Task: estimate the r2SCAN on r2SCAN+rVV10 geometries result for a free-standing (101) film of 8 cation layers cut from tetragonal (P42/nmc) HfO2 (indexed on a 3.6 × 3.6 × 5.2 Å cell, with 4 H2O taken up on each face per 45 Å² cell) (remark: not checked against measurements; it may have no barrier to the lower form; sensitive to the arrangement of H; only metastable).
Answer: magnitude of the vacuum-level offset between the two faces 0.00 eV

Task: estimate the PBEsol on r2SCAN+rVV10 geometries result for the 4-cation-layer α-Ga2O3(11-20) slab (corundum, R-3c) in vacuum (clean slab, indexed to a 5.0 × 5.0 × 13.4 Å bulk cell) (remark: not checked against measurements).
Answer: magnitude of the vacuum-level offset between the two faces 0.00 eV

Q: What does r2SCAN on r2SCAN+rVV10 geometries give for a free-standing 6-cation-layer film of BCT-GaN (P42/mnm) with (100) faces (Miller indices referred to a 5.5 × 5.5 × 3.2 Å cell, 2×1 surface cell, 4 H2O adsorbed per 35 Å² cell on each surface) (remark: not checked against measurements; sensitive to the arrangement of H)?
A: The magnitude of the vacuum-level offset between the two faces is 0.00 eV.

Task: estimate the r2SCAN+rVV10 result for a free-standing slab model of the anatase (I41/amd) TiO2 (110) surface containing 12 cation layers (H2O adsorbed on both faces, 3 per 25 Å² on each) (remark: not checked against measurements; some molecules are loosely bound and turn easily; sensitive to the arrangement of H).
Answer: magnitude of the vacuum-level offset between the two faces 0.06 eV and Δ(E_vac − E_VBM) relative to the bare film (bulk VBM, mean of the two faces) -1.13 eV

Task: estimate the PBEsol on r2SCAN+rVV10 geometries result for an unsupported (100) thin film of fluorite-structured CeO2 (Fm-3m) with 6 cation layers (NH groups replacing surface oxygen one for one, 1 per 29 Å² on each face) (remark: not checked against measurements; sensitive to the arrangement of H).
Answer: magnitude of the vacuum-level offset between the two faces 0.00 eV

Task: estimate the r2SCAN+rVV10 result for a free-standing (011) film of 8 cation layers cut from non-polar orthorhombic (Pbcn) Hf0.5Zr0.5O2 (indexed on a 4.9 × 5.7 × 5.2 Å cell, Hf and Zr in alternate planes, with 3 H2O taken up on each face per 38 Å² cell) (remark: not checked against measurements; sensitive to the arrangement of H).
Answer: magnitude of the vacuum-level offset between the two faces 0.24 eV and Δ(E_vac − E_VBM) relative to the bare film (bulk VBM, mean of the two faces) -1.24 eV